Calculated properties

ordered Mg0.25Hg0.75Te in P-43m; LAK (remark: doubtful: it includes the strain energy of another functional's geometry); HgTe–MgTe mixing energy (F-43m endmembers as reference): 11.21 meV/atom